DFT results

r2SCAN+rVV10 run on CoTi2O5 (Cmcm) finished: magnetic moment = 0.00 μB/atom
r2SCAN+rVV10 run on NaSbBr4 (P2/c) finished: magnetic moment = 0.00 μB/atom
r2SCAN run on Ca2PaP3 (C2/m) finished: magnetic moment = 0.00 μB/atom
r2SCAN+U run on Mn16O3SeF24 (I222) finished: magnetic moment = 0.00 μB/atom
r2SCAN run on Mg7NbO6(O2)5 (R3) finished: magnetic moment = 0.00 μB/atom
r2SCAN run on Dy2ThGa4 (Immm) (remark: 4f moments left out; the magnetic order is undecided) finished: magnetic moment = 0.04 μB/atom
r2SCAN+rVV10 run on CON6 (Pnma) finished: magnetic moment = 0.00 μB/atom
r2SCAN+rVV10 run on C4H2O3 (P2_12_12_1) finished: magnetic moment = 0.00 μB/atom
r2SCAN run on Sr4AuZn3 (Pmm2) finished: magnetic moment = 0.00 μB/atom
r2SCAN+U run on AlTi7F24 (P-1) finished: magnetic moment = 0.22 μB/atom
r2SCAN+rVV10 run on ordered MgTe0.75S0.25 (I-42m) finished: magnetic moment = 0.00 μB/atom
r2SCAN run on YBi3O6 (R-3) finished: magnetic moment = 0.00 μB/atom
HSEsol run on ScAl31Sb16P16 (C2) finished: magnetic moment = 0.00 μB/atom
r2SCAN run on chalcopyrite MgSiN2 (I-42d) finished: magnetic moment = 0.00 μB/atom
r2SCAN run on Zr3Pd12Cd (P4/mmm) finished: magnetic moment = 0.00 μB/atom
r2SCAN run on lanthanum tetraphosphate (C222_1) finished: magnetic moment = 0.00 μB/atom